At the r2SCAN+rVV10 level, In₀.₇₄Zn₀.₂₆O₁.₃₇ glass (remark: a learned potential made the glass; this method failed its lab check; its conductivities tend to be low) shows a Allen-Feldman thermal conductivity (600 K) of 0.886 W/(m K).
According to r2SCAN with HSE06's shift, As₁₉Ge₂₀Te₆₁ glass (remark: a learned potential made the glass) has a refractive index at 1550 nm of 4.453.